DFT results

Task: estimate the r²SCAN+rVV10 on rev-vdW-DF2 geometries result for an ordered monolayer of the thiol C12H10S (R-SH → RS* + ½ H2, R = biphenyl-4-yl) on pristine Cu(111) (4.55 molecules per nm², 2 per cell) (remark: this kind of calculation missed its lab check; without the metal adatoms that real thiolates bind; such changes were mostly too negative).
Answer: change in work function on coating -1.46 eV